First-principles data

At the PBEsol level, monoclinic HfAg2In (space group #10) shows a lowest optical-branch frequency at the BZ center (negative for an imaginary mode) of 28.96 cm-1.

According to HSEsol, VAu5 (space group P2/m) (+1.5% biaxial strain in the (001) plane, other dimensions held) has a net spin moment of 0.00 μB/atom.

According to r²SCAN+SOC, hexagonal Y3CuSnS7 (space group #173) (remark: doubtful: it includes the strain energy of another functional's geometry) has a formation energy per atom of -1.69 eV atom⁻¹.

At the M06 level, SrBa3S4 (space group Cmmm) shows a theoretical bandgap of 3.90 eV.

At the PBEsol level, MgCdZn2O4 (space group Cmmm) (remark: doubtful) shows a static dielectric constant of 27.4.

At the r2SCAN level, LaPd4Zn (space group Cmmm) (-3% biaxial strain in the (100) plane) shows a distance from Zn to its farthest first-shell neighbor of 2.571 angstrom and a strain perpendicular to the (100) plane of 3.430 %.

At the HSE06 level, orthorhombic ScAlGa (space group #63) (fixed ScAlSi cell) shows a theoretical bandgap of 0.00 eV.

According to PBEsol, Rb3NaAuICl2 (space group Pm) has a lowest optical-branch frequency at the BZ center (negative for an imaginary mode) of 27.86 cm-1, a mean high-frequency relative permittivity of 3.036 and a long-wavelength index of refraction (isotropic average) of 1.742.

According to r2SCAN, rhombohedral Ca4Ga2Al (space group #166) has a phonon-induced electrical resistivity parallel to the basal plane at 300 K of 37.79 μΩ cm, a c-axis electron-phonon resistivity at 300 K of 54.31 μΩ cm, a λe-ph of 0.322 and an electronic mean free path ℓ at 300 K of 7.042 nm.

At the r²SCAN+rVV10 level, cubic Mg4LaY (space group #216) ((110)-plane biaxial strain: -4.5%, cell clamped out of plane) shows an electronic DOS in a window of about ±0.2 eV centered on the Fermi energy of 0.844 states/eV per atom.

At the r2SCAN level, orthorhombic Sc4AgAl3 (space group #47) shows a unit cell dimension a of 3.414 angstrom, a b-axis length of 4.777 angstrom, a c lattice constant of 9.574 angstrom, a theoretical density of 3.921 g/cm³ and an average nearest-neighbor distance ⟨dNN⟩ of 2.934 angstrom.

At the SevenNet-l3i5 (machine-learned potential) level, trigonal PbRu2O6 (space group #162) shows a formation energy per atom of -0.98 eV atom⁻¹.

According to M05-2X, tetragonal CuAgGa2Se4 (space group #82) has a theoretical bandgap of 4.06 eV.

According to PET-MAD-S 1.6 (machine-learned potential), rhombohedral Pt4S7Te (space group #160) has a Voigt–Reuss–Hill shear modulus of 22.84 GPa, a Young's modulus (Voigt–Reuss–Hill average) of 59.53 GPa, a c11 of 77.48 GPa, a c12 of 33.79 GPa, a c13 of 34.25 GPa and a c33 of 95.59 GPa.

According to SevenNet-0 (machine-learned potential), L21 Co2FeAl ((001)-plane biaxial strain: -3%, cell clamped out of plane) has a strain energy Es of 26.14 meV atom⁻¹ and an average in-plane normal stress (+ tensile, − compressive) of -12.68 GPa.

According to MS2, half-Heusler TaPtGa has an orientationally averaged effective hole mass (harmonic average) of 0.254 mₑ.

At the r2SCAN level, CaWO4 (space group I41/a) shows a frequency of the highest optical mode at Γ in the computed cell of 925.3 cm-1.

According to optPBE-vdW, ScNbCo4 (space group F-43m) has a cell volume per atom of 13.0 A^3/atom.

According to r2SCAN, cubic V6PtZn (space group #200) (remark: doubtful: the average over energy may be far from the value at the Fermi level itself, and can even change the other way) has an electronic DOS in a window of about ±0.2 eV centered on the Fermi energy of 1.144 states/eV per atom.

According to GFN1-xTB (tight binding), r-boron nitride (space group #160) (+3% [11-20] uniaxial strain, lateral dimensions fixed) has a strain energy Es of 20.53 meV atom⁻¹ and a uniaxial stress (tension positive) of 23.02 GPa.

According to GAM, rhombohedral Ga5AlP2As4 (space group #146) has an orientationally averaged effective hole mass (harmonic average) of 0.169 mₑ, a Voigt–Reuss–Hill shear modulus of 44.36 GPa, a Young's modulus (Voigt–Reuss–Hill average) of 107.3 GPa, a c11 of 126.4 GPa and a c12 of 35.89 GPa.

According to PET-MAD-S 1.6 (machine-learned potential), orthorhombic CdHg4S2Se3 (space group #44) (remark: without LO-TO splitting) has a highest Γ-point phonon frequency of 237 cm-1.

At the rev-vdW-DF2 level, orthorhombic Rb2GeClBr3 (space group #71) shows a cell volume per atom of 35.4 A^3/atom.

According to PET-OMat-S (machine-learned potential), trigonal PtAl5 (space group #164) has a B0 of 91 GPa.